Calculated properties

- hydroxylated (101) face of α-cristobalite SiO2 with 4.9 OH nm⁻² present as single silanols, band of the Hf-Cl stretch of Cl bonded to Hf (the higher in wavenumber of 2 such; one mode per cell) at the reacting site after the step Ta-O-H* + HfCl4 → Ta-O-HfCl3* + HCl (earlier: TaCl5 binds at O-H and loses Cl as HCl, then H2O replaces the grafted group's Cl with OH, releasing HCl (four times)), cell area 1.6 nm²: DFT-PBEsol (remark: the product may have lower forms) mean length of the bonds involved in the stretch 2.310 Å